First-principles data

BaIn<sub>2</sub>Sb<sub>4</sub> (Pnma, #62), element: Sb
functional: DFT-r2SCAN
mean screening shift of Sb 3d5/2: 0.20 eV